Calculated properties

crystal; space group; system; method; remark; result
gallium mononitride; -; Li_{Ga}, charge 0, spin 1, about Cs symmetry; r2SCAN on HSE06 geometries; -; "N↑ − N↓ summed over all Ga atoms -0.05 electrons; N↑ − N↓ summed over all Li atoms 0.04 electrons; N↑ − N↓ summed over all N atoms 2.01 electrons"
indium gallium zinc oxide; P2/m; Sn_{Ga}-Vac_{Zn}, Ga and Zn ordered in rows, charge 0, spin 1/2, about C1 symmetry; r2SCAN on HSE06 geometries; this charge is never the stable one; "N↑ − N↓ summed over all Ga atoms -0.01 electrons; N↑ − N↓ summed over all In atoms -0.02 electrons; N↑ − N↓ summed over all O atoms 1.00 electrons; N↑ − N↓ summed over all Sn atoms 0.00 electrons; N↑ − N↓ summed over all Zn atoms 0.02 electrons"
monoclinic gallium sesquioxide; -; N_{O}-Vac_{O}, charge 0, spin 1/2, on the O site with 3 Ga at a mean 1.91 Å and the O site with 4 Ga at a mean 2.01 Å, about Cs symmetry; r2SCAN on HSE06 geometries; this charge is never the stable one; "N↑ − N↓ summed over all Ga atoms 0.63 electrons; N↑ − N↓ summed over all N atoms 0.03 electrons; N↑ − N↓ summed over all O atoms 0.34 electrons"